Computed values

Si(110) with adsorbed H covering the rest of the surface, band of the Ge-H stretch of GeH bonded to Si (one mode per cell) at the reacting site after the step GeH3* → GeH* + H2(g) (at two bonded surface atoms (Si-GeH3 and Si-H)), 1.3 nm² cell by DFT-PBEsol (remark: not checked against measurements; the product may have lower forms) -> integrated IR absorption intensity per cell, polarised along the surface normal 2.1 km/mol